* RuSe2 (Pa-3): hybrid DFT (HSE06) calculated bandgap 1.26 eV; vs measured: band gap 0.9 eV
* CuSbTe$_{2}$ (Pnma, no. 62), wavelength: 940, thickness: 800, diameter: 10, bias: 2.8, gap: HSE06, bands: hse06: AMSET (on HSE06's bands) photodiode electron mobility μ$_{n}$ 123.5 cm²/Vs, photodiode hole mobility μ$_{h}$ 28.1 cm²/Vs
* Sr2W2N5 (C2/m): DFT (r2SCAN) shear modulus 53 GPa, tensile modulus 137 GPa
* Cd2SnGeAs4 (I-4): Boltzmann equation in r2SCAN+rVV10 (remark: without scattering by electrons) ratio of maximum to minimum directional lattice thermal conductivity at room temperature from the Boltzmann transport equation with the r2SCAN functional 1.04, minimum principal component of κ$_{ph}$(300 K) from the BTE at the r²SCAN level 6.76 W/mK, average lattice thermal conductivity at room temperature from the Boltzmann transport equation with r2SCAN 6.95 W/mK